First-principles data

Q: What does Boltzmann equation in r²SCAN+rVV10, with Pt's mass set to 58.7 give for NdPtI (space group P-3m1) (temperature: 300, mass of: Pt, mass: 58.7)?
A: The wave-like tunneling fraction of the lattice thermal conductivity at room temperature from the Boltzmann transport equation in r2SCAN with the mass of one element altered is 7.00 %, the r2SCAN BTE 4ph share of heat-carrying phonon scattering at room temperature with mass substitution on one element is 9.0 %, the mean free path above which phonons carry half of the heat at room temperature (Boltzmann transport equation, r²SCAN, altered mass for one element) is 9.9 nm, the lattice thermal conductivity along the a axis at room temperature from the Boltzmann transport equation in r2SCAN with the atomic mass of one element changed is 2.59 W m-1 K-1, the b-axis lattice thermal conductivity at room temperature (BTE, r2SCAN) with the atomic mass of one element changed is 2.59 W m-1 K-1 and the c-axis lattice thermal conductivity at room temperature from the Boltzmann transport equation in r2SCAN with the atomic mass of one element altered is 0.61 W m-1 K-1.

Task: estimate the r²SCAN, of the electrons alone, at long wavelengths result for BaMg2S3 (space group Immm).
Answer: refractive index anisotropy (Δn) 0.059 and real part of the refractive index 2.153

As measured, Mg3V2O8 (Cmce) has an optical gap of 3.85 eV (fundamental absorption boundary, optical absorption).
Q: What does HSE give for Mg₃V₂O₈ (space group Cmce)?
A: The calculated band gap is 4.96 eV.

Q: What does r²SCAN give for Ca₄RhIn (space group P-1) (no spin)?
A: The compression modulus is 30 GPa.